Computed values

formula  symmetry  system  functional  ΔE_ads(CO) at the HSE06-D4 level [eV]
tetragonal AgZn₂InS₄ (silver zinc indium sulfide)  I4̄, No. 82  (110)-oriented surface, slab: large  the study of adsorption in HSE06+D4 (starting from r2SCAN's structures)  -0.66
tetragonal NbP (niobium phosphide)  I4₁md, No. 109  (103)-oriented surface  the study of adsorption in HSE06+D4 (starting from r2SCAN+rVV10's structures)  -3.03
chalcopyrite ZnGeP2  I-42d  (110) surface  the study of adsorption in HSE06+D4 (starting from r2SCAN's structures)  -0.43
monoclinic CsC₂AsH₆Se₂(110) surface  C2/c, No. 15  -  the study of adsorption in HSE06+D4 (starting from r2SCAN's structures)  -0.22